DFT results

crystal & symmetry & case & functional & remark & result & measured \\
\hline
AlAs2Ga2Sb & #44 & substitutional In on the Ga site (In_Ga) (next to 4 As), substituted fraction x = 1/10 & LDA & - & calculated largest gap near EF 0.253 eV; calculated electronic gap between occupied and empty levels 0.253 eV & - \\
ScAlCTe & R3m & (11-20) surface, 3.8 Å film & PBEsol & - & ⟨dNN⟩ 2.203 angstrom; slab thickness d between the centres of the outermost atoms 2.818 angstrom; shortest nearest-neighbor distance 2.010 angstrom & - \\
AsCdCs4P & #160 & (11-20) surface, 12.4-Å-thick slab & r²SCAN & - & ⟨dNN⟩ 3.068 angstrom; slab thickness d between the centres of the outermost atoms 9.918 angstrom; shortest nearest-neighbor distance 2.393 angstrom & - \\
CdO4SiZn & #24 & neutral Zn on the Si site (Zn_Si), 28 atoms per supercell & PBEsol & - & calculated largest gap near EF 1.707 eV; calculated electronic gap between occupied and empty levels 0.033 eV & - \\
ordered Bi2S1.5Se1.5 & #12 & sheet, 2-layer stack & PBE+D3 & - & E_vac − E_VBM 5.8 eV & - \\
ordered Sn0.5Si0.5O2 & #65 & (010) surface, 12.9-Å-thick slab & PBEsol & - & CBM depth below vacuum 5.8 eV & - \\
cobalt aluminide & #166 & - & PBE & - & mean atomic volume 12 Å3/atom & - \\
α-germanium monosulfide & - & - & HSE06@PBE & - & calculated bandgap 1.7 eV & band gap 1.77 eV (B16) \\
ordered Mg0.2Zn0.8O & #160 & substitutional Al on the Zn site (Al_Zn) (site 1 of 4), Al doping level: 25% & PBE & - & unit cell dimension a 3.219 angstrom; lattice constant c 42.51 angstrom; ⟨dNN⟩ (dopant site, 4-fold coordination) 1.868 angstrom; volume change per atom 2.972 % & - \\
ordered Cd0.25Zn0.75O & #156 & substitutional Ga on the Zn site (Ga_Zn) (site 3 of 3), doped with 16.7% gallium and biaxially strained by +0.75% in the (0001) plane & HSE06+D3(BJ) & doubtful: differences from other cells or methods may come from unequal k-meshes, smearings or other settings & total spin moment per cell 0.280 Bohr magnetons; largest single-site spin moment (m_max) 0.056 Bohr magnetons & - \\
potassium metal & - & (0001) film, thickness of about 8 Å, with substitution of the outermost K by Cs & PBE+D3(BJ) & - & electron work function 2.1 eV & - \\
Br2Cs2I4PbSn & #47 & - & PBEsol & - & average distance d_avg from I to the 2 nearest atoms 3.053 angstrom & - \\